First-principles data

O interstitial in 2:1:2 (In:Ga:Zn) amorphous In-Ga-Zn oxide, charge -2, as an oxide ion, with O bonded to Zn at 1.92 Å, Ga at 1.93 Å, In at 2.15 Å, Ga at 2.27 Å | r2SCAN meta-GGA (remark: a learned potential made the glass) | harmonic frequency of the defect's highest localized mode with the host clamped 543 cm-1 | atoms-in-molecules (AIM) charge on that oxygen atom -1.31 e
O-site Cl in amorphous In-Zn mixed oxide ([In]:[Zn] = 1:5), charge +1, as a chloride ion, with Cl bonded to Zn at 2.44 Å, Zn at 2.44 Å, Zn at 2.44 Å, Zn at 2.82 Å | r2SCAN meta-GGA (remark: a learned potential made the glass) | harmonic frequency of the defect's highest localized mode with the host clamped 247 cm-1 | atoms-in-molecules (AIM) charge on that chlorine atom -0.66 e